Calculations on the elementary step Ru(C₂H₅)* + O* → Ru(CH₃CH)* + OH* on Ru(101̄1) with r²SCAN+rVV10//rev-vdW-DF2 (remark: the same calculation in rev-vdW-DF2 missed its lab check; the barrier may be too low, as DFT didn't follow the whole path) yield an activation barrier with respect to the separately adsorbed reactants of 1.51 eV. With rev-vdW-DF2, we obtain for the elementary step RhCl(PF₃)₂* + B* → Rh(PF₃)₂* + BCl* on Rh(211) (remark: this method missed its lab check; a bond is so stretched that an adsorbate may be little more than its pieces; the barrier may be far too high, as the path may not begin at the reactant's lowest pose; the path may not begin at the reactant's pose) an activation barrier with respect to the separately adsorbed reactants of 1.43 eV. With RPBE//rev-vdW-DF2, we obtain for the reaction Al(CH3)* + H* → Al* + CH4* on Mo(111) an activation barrier with respect to the separately adsorbed reactants of 0.78 eV. Calculations on the reaction Ir(acac)(CO)2* + O* → Ir(CH3C(O)CC(CH3)O)(CO)2* + OH* on Ir(111) (acac: acetylacetonate) with r²SCAN+rVV10//rev-vdW-DF2 (remark: the same calculation in rev-vdW-DF2 missed its lab check) yield an activation barrier with respect to the separately adsorbed reactants of 1.58 eV.